Simulation summary

[harmonic transition-state theory on RPBE//rev-vdW-DF2] O loss from MoO2* to give MoO* and O* on the Si-terminated (10-11) facet of hexagonal-phase MoSi2: log10 of the forward rate constant in s⁻¹ (200 °C) = 3.1, log10 of the forward rate constant in s⁻¹ (300 °C) = 4.8, log10 of the forward rate constant in s⁻¹ (400 °C) = 6.0, log10 of the backward rate constant in s⁻¹ (300 °C, per site at unit coverages) = 7.0
[harmonic transition-state theory on optB88-vdW//rev-vdW-DF2] the reaction Mo(CH3NCH2)(N(CH3)2)3* → Mo(N(CH3)2)3* + CH3NCH2* on Mo(321) (remark: the same calculation in rev-vdW-DF2 missed its lab check on barriers): log10 of the forward rate constant in s⁻¹ (200 °C) = 8.3, log10 of the forward rate constant in s⁻¹ (300 °C) = 8.9, log10 of the forward rate constant in s⁻¹ (400 °C) = 9.4, log10 of the backward rate constant in s⁻¹ (300 °C, per site at unit coverages) = -5.6
[harmonic transition-state theory on optB88-vdW//rev-vdW-DF2] the reaction TiF* + H* → Ti* + HF* on Si-terminated C54-TiSi2(111) (remark: the same calculation in rev-vdW-DF2 missed its lab check on barriers; the saddle is only one stage's, and another may be higher; DFT didn't follow the whole path; the saddle is mainly another motion than the bond's breaking): log10 of the forward rate constant in s⁻¹ (200 °C, per site at unit coverages) = -10.4, log10 of the forward rate constant in s⁻¹ (300 °C, per site at unit coverages) = -6.0, log10 of the forward rate constant in s⁻¹ (400 °C, per site at unit coverages) = -2.9, log10 of the backward rate constant in s⁻¹ (300 °C, per site at unit coverages) = 13.0
[harmonic transition-state theory on r2SCAN+rVV10//rev-vdW-DF2] reaction NH3* → NH2* + H* on Ru(0001) precovered with 0.6 cymene per nm², 1.59 nm² cell, cymene: p-cymene (remark: the same calculation in rev-vdW-DF2 missed its lab check on clean surfaces' barriers): log10 of the forward rate constant in s⁻¹ (200 °C) = 0.7, log10 of the forward rate constant in s⁻¹ (300 °C) = 2.9, log10 of the forward rate constant in s⁻¹ (400 °C) = 4.4, log10 of the backward rate constant in s⁻¹ (300 °C, per site at unit coverages) = 0.2